formula & space group & system & theory & remark & result \\
\hline
SnHf$_2$SSe$_5$ & P3m1 & ε_[11$\bar{2}$0] = +1.6%, uniaxial & PET-OMAD-S+D3(BJ) (machine-learned potential) & - & minimum optical phonon frequency ω$_{min}$ at the Γ point (imaginary modes negative) 25.25 cm^-1 \\
BeCN2 & I-4m2 & - & GW (G0W0 from HSE06) & - & calculated band-gap energy 6.68 eV \\
NbRh & P2/m & - & r2SCAN & - & a-axis length 4.868 Å; cell parameter along the b axis 2.839 Å; unit-cell parameter c 7.024 Å; mass per unit volume 10.37 g cm⁻³; mean nearest-neighbor separation 2.739 Å; conventional unit-cell parameter β 104.3 ° \\
GaAcCaO$_4$ & I4mm & - & r2SCAN+D3(BJ) & doubtful & hole effective mass m$_h$* harmonically averaged over directions 1.204 m_e \\
CoSrSi$_6$ & P4/mmm & - & PBEsol & - & minimum optical phonon frequency ω$_{min}$ at the Γ point (imaginary modes negative) 114.8 cm^-1; basal-plane ρ$_e$-ph at 300 K 21.21 micro-ohm cm; c-axis ρ$_e$-ph at 300 K 71.88 micro-ohm cm; EPC constant λ 0.496; 300 K electron mean free path 7.484 nm \\
B2NP & R3m & - & HSE06 & - & formation enthalpy -0.31 eV atom⁻¹ \\
Al$_3$As$_2$Sb & I$\bar{4}$m2 & biaxial ε$_∥$ = +0.75%, (110) plane & r2SCAN & - & out-of-plane strain ε$_⊥$ for the (110) orientation -0.711 % \\
Ru$_4$NbTi$_3$ & P4/mmm & - & r2SCAN & - & density of states within about 0.2 eV of the Fermi energy 0.432 states/eV per atom \\